Calculated properties

crystal; space group; case; functional; energy of formation [eV/atom]
Mo3S4Se2; -; atomically thin sheet; GGA-PBE; -0.83
rhombohedral ordered MgSn0.5Ge0.5O3; #146; -; MACE-MPA-0 (machine-learned potential); -2.25
cubic Ag8GaLi4Zn3; #221; -; SevenNet-0 (machine-learned potential); -0.21
BiSb5Se3Te6; Cm; sheet, 1 layer; PET-OMat-S+D3(BJ) (machine-learned potential); -0.14